{"formula": "BaPbHfZrO6", "sg": "Pmmm, #47", "xc": "PBEsol", "formation energy from the elements [eV per atom]": -3.02}
{"formula": "RuNiSi4", "sg": "P4/mmm, #123", "xc": "PBEsol", "formation energy from the elements [eV per atom]": -0.43}